DFT results

crystal & space group & method & remark & result & measured \\
\hline
Ag2GeTeSe2 & #36 & HSE06+D3 & - & theoretical least direct gap 1.07 eV; density 6.03 g/cm³; energy above competing phases 57 meV/atom & - \\
chalcopyrite ZnSiAs2 & - & r²SCAN+rVV10 & - & theoretical least direct gap 1.35 eV & smallest direct gap 2.13 eV (300 K, A transition, electroreflectance) \\
YSe2 & Immm & HSE06 hybrid DFT & - & theoretical least direct gap 1.58 eV; theoretical band gap with spin-orbit coupling 1.00 eV & - \\
YCu3Se3 & #148 & HSE06 hybrid DFT & - & theoretical least direct gap 2.05 eV; theoretical band gap with spin-orbit coupling 1.95 eV; density 6.09 g/cm³; energy above competing phases -27 meV/atom & YCu3Se3 (trigonal, Cu2Gd2/3Se2 type): density 6.14 g/cm³ (X-ray); YCu3Se3 (trigonal, P-3): band gap 0.88 eV (thermal gap from conductivity) \\
MgAl2GeN4 & #121 & HSE06 hybrid DFT & - & theoretical least direct gap 4.73 eV; theoretical band gap with spin-orbit coupling 4.72 eV; density 3.90 g/cm³; energy above competing phases 41 meV/atom & - \\
CaTi(BO3)2 & #148 & r²SCAN+U+rVV10 & - & theoretical least direct gap 3.72 eV & - \\
rhombohedral K2Sn2O3 & R-3m & HSE06 hybrid DFT & - & theoretical least direct gap 1.73 eV & - \\
K2AgP & #63 & HSE06 hybrid DFT & - & theoretical least direct gap 1.94 eV; theoretical band gap with spin-orbit coupling 1.81 eV; density 3.14 g/cm³; energy above competing phases -40 meV/atom & - \\
BaGa2Se4 & #1 & HSE06 hybrid DFT & - & theoretical least direct gap 3.14 eV; density 4.74 g/cm³; energy above competing phases 55 meV/atom & BaGa2Se4 (SrAl2Se4 type, Cccm): density 4.78 g/cm³ (directly measured density) \\
Y3ScO6 & #148 & HSE06 hybrid DFT & - & theoretical least direct gap 6.23 eV; theoretical band gap with spin-orbit coupling 6.21 eV; density 4.83 g/cm³; energy above competing phases -5 meV/atom & - \\
NaCuO & I4/mmm & HSE06 hybrid DFT & - & theoretical least direct gap 2.75 eV; density 3.71 g/cm³; energy above competing phases -80 meV/atom & - \\
Mg2CdO3 & #71 & HSE06 hybrid DFT & - & theoretical least direct gap 4.22 eV & - \\
Y2Se3 & #70 & HSE06 hybrid DFT & - & theoretical least direct gap 2.11 eV & - \\
CsHoTe2 & #194 & HSE06 hybrid DFT & 4f levels left out & theoretical least direct gap 2.73 eV & - \\
Y2TiO5 & #36 & HSE06 hybrid DFT & - & theoretical least direct gap 5.13 eV & - \\
chalcopyrite ZnSnP2 & - & r²SCAN+rVV10 & - & theoretical least direct gap 1.28 eV & band gap 1.6 eV (chalcopyrite, direct, approximate value) \\